{"formula": "W(110), with half a layer of O in threefold hollows (2×1)", "case": "surface W atom (bonded to O and 10 W, and to N of the adsorbate; 1.1 Å below the adsorbate-free surface's top heavy atom; one of 2 alike) beside the adsorbed product of the step N2H4 → NHNH2* + H* (N2H4 dissociates at a bond to H), coverage 0.88 per nm²", "xc": "PBEsol ΔSCF on r2SCAN+rVV10 geometries", "remark": "its lab check passed, but had no case like this; the product may have lower forms", "E_B(W 4f7/2) (E_F = 0, calibrated to one experimental line) [eV]": 31.52, "ΔBE(W 4f7/2) vs. the substrate peak [eV]": 0.13}